CCSD(T)//ωB97X-D3(BJ) run on electron-induced dipolar dissociation (DD) of an isolated Ru(NH2) molecule into Ru⁺ and [NH2]⁻ (remark: not checked against measurements; an atom's spin-orbit lowering may be too small) finished: thermochemical onset at 0 K = 9.14 eV
CCSD(T)//ωB97X-D3(BJ) run on the gas-phase dissociative ionization e⁻ + LaMe → La⁺ + CH3 + 2 e⁻ (remark: not checked against measurements; an atom's spin-orbit lowering may be too small) finished: thermochemical onset at 0 K = 8.33 eV
r²SCAN+rVV10 run on a shorted capacitor of polar (Pca21) Hf0.5Zr0.5O2 (001) between Ti-ended TiN(111) electrodes, 8 cation planes thick, ordered alloy, at +2% biaxial strain, rock-salt TiN strained to fit the film, abrupt single-domain model, polarization counted from cubic fluorite, at the interface that the polarization points away from (remark: not checked against measurements) finished: areal number density of film O to electrode Ti contacts = 21.8 per nm², minimum O(film)–Ti(electrode) interatomic distance d_min = 2.08 angstrom, average O(film)–Ti(electrode) contact distance = 2.17 angstrom, areal number density of film Zr to electrode Ti contacts = 12.1 per nm², minimum Zr(film)–Ti(electrode) interatomic distance d_min = 2.88 angstrom, average Zr(film)–Ti(electrode) contact distance = 3.39 angstrom
r2SCAN run on amorphous phase of In-Ga-Zn-O with 5:1:6 cation stoichiometry, 90 O atoms, pristine structure from quench run 3 (remark: not checked against measurements; a learned potential made the glass) finished: mean initial-state O 1s core-level shift (CLS) of the 3 sites with 1 Ga and 3 Zn nearest neighbours, relative to the mean binding energy of all O sites = 0.34 eV, mean initial-state O 1s core-level shift (CLS) of the 3 sites with 2 In and 1 Ga nearest neighbours, relative to the mean binding energy of all O sites = 0.02 eV, mean initial-state ΔEB(O 1s) of the 6 atoms bonded to 2 In, 1 Ga and 1 Zn (vs. mean of all O) = 0.27 eV, mean initial-state O 1s core-level shift (CLS) of the 7 sites with 2 In and 1 Zn nearest neighbours, relative to the mean binding energy of all O sites = -0.49 eV, mean initial-state O 1s core-level shift (CLS) of the 21 sites with 2 In and 2 Zn nearest neighbours, relative to the mean binding energy of all O sites = 0.00 eV, site-averaged O 1s binding energy shift ΔEB neglecting final-state effects for the 3 atoms with a first coordination shell of 3 In, relative to the overall O average = -0.19 eV
HSE06+rVV10 on r²SCAN+rVV10 geometries run on one V atom on a free-standing h-BN sheet, one layer thick, with a 21.8° grain boundary built from 5-7 dislocation cores with B-B bonds, adsorbed state reached from the upper face, periodic substrate layer of 96 atoms (remark: the cell has a second, opposite boundary) finished: highest occupied molecular orbital (HOMO) energy with respect to the vacuum on the atom's side of the sheet = -3.83 eV, E_LUMO vs. vacuum level on the side with the atom = -2.16 eV
r2SCAN run on non-crystalline In-Zn oxide of metal composition In:Zn = 1:1, In atom (neighbours O at 2.15, 2.16, 2.20, 2.25, 2.25 and 2.27 Å; nearest metal Zn at 3.02 Å; 3.97 Å from the defect) at interstitial H (charge 0; as H on metal; nearest metals Zn at 1.6 Å, Zn at 1.9 Å, In at 2.4 Å, Zn at 3.1 Å and Zn at 3.2 Å) (remark: a learned potential made the glass; the structure isn't a minimum in HSE06; this form is never the stable one in HSE06) finished: integrated s spin density within the atom's PAW sphere = -0.001 electrons, p-projected spin density integrated over the atomic PAW sphere = -0.001 electrons, l = 2 spin population in the atom's PAW augmentation sphere = 0.001 electrons
r2SCAN run on Cl at the coincidence interface of Mo(110) with N-terminated WC-type TaN(0001), one solute atom per 1.05 nm², matched at 15:14 surface cells, rotated by 0.4°, TaN strained by 1.4% and -0.7% (remark: not checked against measurements; an idealized interface, with no sites tried inside the TaN) finished: segregation energy at the preferred site with respect to the substitutional position in bulk Mo (negative = exothermic) = -1.51 eV
RPBE//rev-vdW-DF2 run on decomposition of surface-bound HCOOH to surface-bound CHOH and oxygen adatom on Co(0001) (remark: the barrier may be far too high, as the path may not begin at the reactant's lowest pose) finished: forward activation barrier from the adsorbed reactant = 1.11 eV, energy of the activated complex relative to the reactant in the gas phase = 1.07 eV